Computed values

We ran r2SCAN on MgCdS2 [I4_1/amd, no. 141] (at T = 300 K) and found that its frequency below which heat is carried in 100 nm grains (50%) is 74 cm-1 and its frequency below which heat is carried in 100 nm grains (90%) is 210 cm-1.

We ran r2SCAN on sodium metasilicate (Na2SiO3) [Cmc2_1, no. 36] (at T = 300 K) and found that its frequency below which heat is carried in 100 nm grains (50%) is 96 cm-1 and its frequency below which heat is carried in 100 nm grains (90%) is 353 cm-1.

When potassium trivanadate (KV3O8) [P2_1/m, no. 11] (at T = 300 K) is calculated with r2SCAN, the frequency below which heat is carried in 100 nm grains (50%) is 53 cm-1 and the frequency below which heat is carried in 100 nm grains (90%) is 408 cm-1.

We ran r²SCAN+U on Ba2NiTe4O10Cl2 [P-1, no. 2] (at T = 300 K) and found that its frequency below which heat is carried in 100 nm grains (50%) is 43 cm-1 and its frequency below which heat is carried in 100 nm grains (90%) is 284 cm-1.